Calculated properties

Compound & Symmetry & System & Theory & Result \\
\hline
Mg2AuCu3 & R-3m & -0.75% biaxial strain parallel to (0001) & DFT-PBE & DOS near E_F (about ±0.2 eV) 0.420 states/eV per atom; E(ε) − E(0) 1.041 meV per atom; average in-plane stress (σ_xx + σ_yy)/2 (tensile > 0) -1.333 GPa \\
Hf2NiCu & Amm2 & -1% biaxial strain parallel to (001) & DFT-PBEsol & DOS near E_F (about ±0.2 eV) 0.975 states/eV per atom; Fermi velocity averaged over the Fermi surface 2.183 10⁵ m/s; E(ε) − E(0) 2.608 meV per atom \\
TaTiWMo & Pmmn & uniaxial [100] strain of +1.5% & DFT-r2SCAN & DOS near E_F (about ±0.2 eV) 0.957 states/eV per atom; E(ε) − E(0) 2.000 meV per atom; uniaxial tensile stress (negative in compression) 2.884 GPa \\
Ru2Ni2Cu & C2/m & -2.4% biaxial strain parallel to (100) & DFT-PBEsol & DOS near E_F (about ±0.2 eV) 1.116 states/eV per atom; E(ε) − E(0) 18.77 meV per atom; average in-plane stress (σ_xx + σ_yy)/2 (tensile > 0) -10.80 GPa \\